Computed values

Formula, Symmetry, Functional, Remark, E_f [eV/atom]
Ti₆BSi₂, "P6̄2m, No. 189", BLYP, doubtful: it includes the strain energy of another functional's geometry, -0.55
AlB₄As₅, "R3m, No. 160", PBEsol+D4, -, 0.02
HfTa3CN3, P3m1, r2SCAN+SOC, -, -1.24
ZrPt₂S₄Se₂, "Cm, No. 8", rVV10, -, -0.78